W(901) surface in Im-3m, off-cut from (100), not reconstructed by LDA on rescaled PBEsol geometries (remark: not checked against measurements) => work function Φ 4.39 eV [measured: W (Im-3m): work function 4.5 eV (approximate)]